Calculated properties

Co2NbHf2 (Immm, no. 71) by DFT (r2SCAN) -> plasma energy 3.84 eV, √⟨v_F²⟩ 3.35 ×10⁵ m/s, ρ0 × λ 12.0 ×10⁻¹⁶ Ω m², minimum unscreened plasma frequency 3.40 eV, maximum Drude plasma frequency 4.37 eV, resistivity–mean free path product along the best axis 9.23 ×10⁻¹⁶ Ω m²
GdNiSb2 (P4/nmm) by DFT (r2SCAN) -> plasma energy 3.56 eV, √⟨v_F²⟩ 4.54 ×10⁵ m/s, ρ0 × λ 19.8 ×10⁻¹⁶ Ω m², minimum unscreened plasma frequency 2.02 eV, maximum Drude plasma frequency 4.12 eV, resistivity–mean free path product along the best axis 15.2 ×10⁻¹⁶ Ω m²